{"compound": "RuCo2PdSi8", "space_group": "P4/mmm, no. 123", "method": "RPBE", "DOS near EF (about ±0.4 eV) [states/eV per atom]": 0.343}
{"compound": "HgSiSb2", "space_group": "R3m, no. 160", "method": "PBE+D3(BJ)", "density ρ [g/cm^3]": 6.551, "mean nearest-neighbour distance [angstrom]": 2.808, "lattice constant a [angstrom]": 3.616, "c [angstrom]": 31.71, "mean distance between the mercury site and the 3 closest atoms [angstrom]": 3.591}
{"compound": "YVAs2", "space_group": "P4/mmm", "system": "+1.5% biaxial strain in the (001) plane", "method": "MACE-MPA-0 (machine-learned potential)", "elastic strain energy [meV atom⁻¹]": 5.432, "mean in-plane stress σ∥ (positive = tensile) [GPa]": 2.639}
{"compound": "zinc-blende InAs", "system": "-1% uniaxial deformation along [111]", "method": "GGA-PBE", "lowest optical phonon frequency at Γ (imaginary shown as negative) [cm-1]": 202.3}
{"compound": "TaAsBr", "space_group": "P-3m1, no. 164", "system": "fixed TaPBr cell", "method": "PBE+D3(BJ)", "mean nearest-neighbour distance [angstrom]": 2.613, "mean distance between the arsenic site and the 6 closest atoms [angstrom]": 2.707}
{"compound": "D022 HfAl3", "space_group": "I4/mmm", "method": "r²SCAN", "DOS near EF (about ±0.2 eV) [states/eV per atom]": 0.296, "Fermi-surface average of vF [10⁵ m/s]": 6.936, "G_Hill [GPa]": 93.64, "Hill-averaged Young's modulus [GPa]": 221.4, "stiffness matrix element C11 [GPa]": 206.7, "stiffness matrix element C12 [GPa]": 94.42}
{"compound": "SbVSe4", "system": "nanosheet, +1.6% in-plane uniaxial strain perpendicular to the shortest lattice vector, other dimensions fixed", "method": "GGA-PBE", "calculated band gap [eV]": 0.00}
{"compound": "TaVCN", "space_group": "P3m1, no. 156", "method": "GGA-PBEsol", "remark": "without LO-TO splitting", "maximum zone-center phonon frequency (no LO-TO splitting) [cm-1]": 713}
{"compound": "Pd4Se3S5", "space_group": "R3, no. 146", "method": "MS2", "DOS near EF (about ±0.4 eV) [states/eV per atom]": 0.584}
{"compound": "FeNi5", "space_group": "P-3m1", "system": "+2.4% uniaxial strain along [0001]", "method": "PET-OMat-S (machine-learned potential)", "elastic strain energy [meV atom⁻¹]": 6.003, "uniaxial tensile stress (negative in compression) [GPa]": 7.240}
{"compound": "BaCaZr2O6", "space_group": "Fm-3m, no. 225", "method": "vdW-DF-cx", "remark": "doubtful", "harmonic mean of the directional hole effective masses [m_0]": 1.221}
{"compound": "InGaN2", "space_group": "P-4m2, no. 115", "method": "GGA-PBEsol", "volume per atom [Å3/atom]": 13.5}